Computed values

With DFT (PBEsol), we obtain for GeTe (space group R3m) (polar rhombohedral structure, in biaxial tension in (10-10), equal strains in the plane, free along its normal) (remark: past the first instability in r2SCAN) an average in-plane true stress at 18% biaxial strain of 4.79 GPa and an average in-plane true stress at 20% biaxial strain of 4.63 GPa.